According to r2SCAN with HSE06 band edges, Si incorporated on the Al sublattice in Al17O21N3 in P1, #1 (1a (0.65, 0.66, 0.68), allowed μi giving the lowest defect ΔHf) (remark: further charges may be stable) has a formation energy in the +1 charge state with the Fermi level at the valence band maximum of -2.16 eV and a formation energy in the -1 charge state with the Fermi level at the valence band maximum of 9.14 eV. At the r2SCAN with HSE06 band edges level, Sr3BN3 in P4/mmm, #123 shows a Fermi-level limit for hole doping measured upward from the top of the valence band of 0.28 eV and an n-type doping limit below the CBM of -0.58 eV. At the HSE level, the Nb self-interstitial in MgNb2O6 in Pbcn, #60 shows an ε(+2/+1) − Ev of 3.44 eV, an Ec − ε(+2/+1) of 1.87 eV, an ε(+1/0) − Ev of 3.94 eV, an Ec − ε(+1/0) of 1.37 eV, an ε(0/−1) − Ev of 4.18 eV and an Ec − ε(0/−1) of 1.12 eV. According to r²SCAN, Sc3MgRh2(101) in P4/mmm, #123 (terminated by Rh over Sc) has an isotropic surface stress f (tensile positive) of 0.9 N/m. At the r2SCAN+rVV10 level, Cs2PtCl4(110) in P4/mmm, #123 (terminated by a half-occupied layer of Cs over Cl) shows an outward relaxation of surface Cs atoms relative to the slab center of -0.29 Å. At the r2SCAN+rVV10 with HSE06 band edges level, Ta incorporated on the Ti sublattice in RbTi2Br9 in P2/c, #13 (assuming phase equilibrium with the bulk decomposition products) shows a formation energy in the +1 charge state with the Fermi level at the valence band maximum of -1.50 eV, a formation energy in the 0 charge state with the Fermi level at the valence band maximum of 0.27 eV and a formation energy in the -1 charge state with the Fermi level at the valence band maximum of 2.82 eV. According to r²SCAN, LuRu3O9(010) in P2_1/m, #11 (terminated by LuO2.5 (out of LuO3) over 2 O, from the bulk band edges) has an IP of 5.14 eV. According to r²SCAN, Ba3Sc2TaO9(10-10) in P-3m1, #164 (terminated by 2 O over BaScO, 2 O and BaTaO) has a work function φ of 5.49 eV.